Simulation summary

formula	system	method	remark	result
transition structure for gas-phase silyl-group transfer between WCl5 and SiHCl3 to form W(SiCl3)Cl4 and HCl	doublet reaction channel	ωB97X-V	-	magnitude of ν_imag 862 cm-1; additional inter-reactant W–H bond distance 1.97 Å; Mayer bond order of the additional W–H bond between the two reactants 0.21; net Hirshfeld charge on the first reactant moiety 0.02 e; sum of atomic spin populations over the first reactant 0.94
first-order saddle point on the gas-phase ligand-exchange pathway from SiF4 + AlH3 to SiHF3 + AlH2F	via the spin-singlet route	ωB97X-D3(BJ)	-	magnitude of ν_imag 108 cm-1; additional inter-reactant Si–Al bond distance 2.72 Å; Mayer bond order of the additional Si–Al bond between the two reactants 0.20; net Hirshfeld charge on the first reactant moiety -0.13 e
the transition state of the gas-phase protolysis TiCpCl3 + CH3OH → Ti(CH3O)CpCl2 + HCl	singlet path	ωB97X-D3(BJ)	-	magnitude of ν_imag 289 cm-1; net Hirshfeld charge on the first reactant moiety -0.09 e
TS of the protolysis NbI5(g) + N2H4(g) → Nb(NH2NH)I4(g) + HI(g)	singlet PES, step 2/2	ωB97X-D3(BJ)	-	magnitude of ν_imag 236 cm-1; net Hirshfeld charge on the first reactant moiety -0.17 e
transition state of the gas-phase ligand exchange Ir(Me-amd)(CO)2 + BH3 → IrH(CO)2 + BH2N(C(CH3)(NCH3))(CH3)	singlet path, step 2 of 2; Me-amd: N,N'-dimethylacetamidinate	ωB97X-D3(BJ)	-	magnitude of ν_imag 240 cm-1; additional inter-reactant Ir–B bond distance 2.30 Å; Mayer bond order of the additional Ir–B bond between the two reactants 0.57; net Hirshfeld charge on the first reactant moiety 0.20 e
first-order saddle point on the gas-phase addition pathway from MoOCl4 + HCl to Mo(OH)Cl5	via the spin-singlet route	ωB97X-D3(BJ)	-	magnitude of ν_imag 1214 cm-1; net Hirshfeld charge on the first reactant moiety 0.04 e
transition state for the insertion reaction HfCl4 + SiF2 → Hf(SiClF2)Cl3 in the gas phase	singlet PES, step 1/2	ωB97X-D3(BJ)	-	magnitude of ν_imag 43 cm-1; additional inter-reactant Hf–F bond distance 2.22 Å; Mayer bond order of the additional Hf–F bond between the two reactants 0.32; net Hirshfeld charge on the first reactant moiety 0.00 e
transition state of the gas-phase protolysis Si(CH3)3(N(CH3)2) + N2H4 → Si(CH3)2(N(CH3)2)(NHNH2) + CH4	via the spin-singlet route	ωB97X-D3(BJ)	-	magnitude of ν_imag 1038 cm-1; net Hirshfeld charge on the first reactant moiety -0.18 e
TS for the abstraction IrCl3 + SiH3 → IrCl2 + SiH3Cl in the gas phase	quartet path	ωB97X-D3(BJ)	-	magnitude of ν_imag 163 cm-1; additional inter-reactant Ir–Si bond distance 2.56 Å; Mayer bond order of the additional Ir–Si bond between the two reactants 0.53; net Hirshfeld charge on the first reactant moiety -0.08 e; sum of atomic spin populations over the first reactant 3.01
transition state of the gas-phase reaction Hf(MeCp)2(CH3)2 + B(OH)(OSiH3)2 → Hf(OB(OSiH3)2)(MeCp)(CH3)2 + MeCpH	singlet path; second reactant: a molecular model of boron's hydroxyl; surface modeled: silica; MeCpH: 1-methylcyclopentadiene	ωB97X-D3(BJ)	-	magnitude of ν_imag 1210 cm-1; net Hirshfeld charge on the first reactant moiety 0.08 e
first-order saddle point on the gas-phase addition pathway from MoOCl3 + H2O to Mo(OH)2Cl3	doublet reaction channel	ωB97X-D3(BJ)	-	magnitude of ν_imag 1528 cm-1; net Hirshfeld charge on the first reactant moiety 0.03 e; sum of atomic spin populations over the first reactant 0.96
the transition state of the gas-phase protolysis SiH2Cl2 + N2H4 → SiHCl2NHNH2 + H2	singlet path	ωB97X-D3(BJ)	-	magnitude of ν_imag 1492 cm-1; additional inter-reactant Si–H bond distance 1.89 Å; Mayer bond order of the additional Si–H bond between the two reactants 0.18; net Hirshfeld charge on the first reactant moiety -0.17 e
transition state (WF6 + Si(OCH3)(OSiH3)3 → W(OSi(OSiH3)3)F5 + CH3F, gas phase)	singlet path; second reactant: a molecular model of a methoxy group; surface modeled: silica	ωB97X-D3(BJ)	-	magnitude of ν_imag 580 cm-1; net Hirshfeld charge on the first reactant moiety -0.17 e
transition state of the gas-phase silylation Ru(Me-amd)2(CO)2 + Si2H6 → Ru(Me-amd)(SiH3)(CO)2 + SiH3N(C(CH3)(NCH3))(CH3)	singlet path; Me-amd: N,N'-dimethylacetamidinate	ωB97X-D3(BJ)	-	magnitude of ν_imag 140 cm-1; additional inter-reactant Ru–Si bond distance 3.12 Å; Mayer bond order of the additional Ru–Si bond between the two reactants 0.12; net Hirshfeld charge on the first reactant moiety 0.29 e
the transition state of the gas-phase oxidative addition WCp2 + SiH2Cl2 → WH(SiHCl2)Cp2	singlet path	ωB97X-D3(BJ)	spin-contaminated	magnitude of ν_imag 210 cm-1; net Hirshfeld charge on the first reactant moiety 0.10 e; magnitude of the net spin population on the first reactant's atoms 0.09
the transition state of the gas-phase silylation Al(CH3CH(CH3)O)(CH3)2 + Si2H6 → Al(CH3CH(CH3)O)(SiH3)(CH3) + SiH3CH3	singlet path	ωB97X-D3(BJ)	-	magnitude of ν_imag 344 cm-1; additional inter-reactant Al–Si bond distance 2.59 Å; Mayer bond order of the additional Al–Si bond between the two reactants 0.34; net Hirshfeld charge on the first reactant moiety 0.00 e